Calculated properties

According to r2SCAN, tetragonal ScNi5P (P4/mmm, #123) has an average QTAIM atomic volume of Sc of 9.3 Å3, an average QTAIM atomic volume of Ni of 12.5 Å3 and an average QTAIM atomic volume of P of 12.7 Å3.

At the r2SCAN level, tetragonal CoNiZnAl (P4mm, #99) shows an average QTAIM atomic volume of Co of 15.1 Å3, an average QTAIM atomic volume of Ni of 14.7 Å3, an average QTAIM atomic volume of Zn of 11.3 Å3 and an average QTAIM atomic volume of Al of 5.3 Å3.

According to r2SCAN, monoclinic Ba5Rh2Zn5 (C2/m, #12) has an average QTAIM atomic volume of Ba of 31.1 Å3, an average QTAIM atomic volume of Rh of 29.0 Å3 and an average QTAIM atomic volume of Zn of 31.5 Å3.

At the r2SCAN+rVV10 level, FrAl(NH2)4 (P4/n) shows an average QTAIM atomic volume of Fr of 38.3 Å3, an average QTAIM atomic volume of Al of 3.8 Å3, an average QTAIM atomic volume of N of 18.8 Å3 and an average QTAIM atomic volume of H of 3.8 Å3.

At the r2SCAN level, tetragonal Ba2Pt3InSn4 (P-4m2, #115) shows an average QTAIM atomic volume of Ba of 26.1 Å3, an average QTAIM atomic volume of Pt of 28.1 Å3, an average QTAIM atomic volume of In of 23.5 Å3 and an average QTAIM atomic volume of Sn of 23.2 Å3.

According to r2SCAN, Hf2TiC2 (C2/m) has an average QTAIM atomic volume of Hf of 14.4 Å3, an average QTAIM atomic volume of Ti of 12.8 Å3 and an average QTAIM atomic volume of C of 14.3 Å3.

According to r2SCAN, hexagonal ZrCu4Al (P6/mmm, #191) has an average QTAIM atomic volume of Zr of 14.2 Å3, an average QTAIM atomic volume of Cu of 15.1 Å3 and an average QTAIM atomic volume of Al of 10.3 Å3.

At the r2SCAN level, tetragonal Rh12IrPt3 (P4/mmm, #123) shows an average QTAIM atomic volume of Rh of 13.5 Å3, an average QTAIM atomic volume of Ir of 15.2 Å3 and an average QTAIM atomic volume of Pt of 15.8 Å3.

According to r2SCAN, tetragonal BaNd2ZnO5 (I4/mcm, #140) has an average QTAIM atomic volume of Ba of 22.6 Å3, an average QTAIM atomic volume of Nd of 15.8 Å3, an average QTAIM atomic volume of Zn of 10.5 Å3 and an average QTAIM atomic volume of O of 13.6 Å3.

At the r2SCAN level, monoclinic Sc2Pt2Al (C2/c, #15) shows an average QTAIM atomic volume of Sc of 11.3 Å3, an average QTAIM atomic volume of Pt of 28.6 Å3 and an average QTAIM atomic volume of Al of 11.4 Å3.

At the r2SCAN level, tetragonal Sc2Cu2Al (P4/mbm, #127) shows an average QTAIM atomic volume of Sc of 11.3 Å3, an average QTAIM atomic volume of Cu of 20.9 Å3 and an average QTAIM atomic volume of Al of 20.4 Å3.

According to r2SCAN, tetragonal Ca4YAu5 (P4/mmm, #123) has an average QTAIM atomic volume of Ca of 13.9 Å3, an average QTAIM atomic volume of Y of 15.2 Å3 and an average QTAIM atomic volume of Au of 32.7 Å3.